GGA-PBEsol predicts that SbGaO<sub>3</sub> (Pcca) has an effective mass of electrons of 0.35 m0.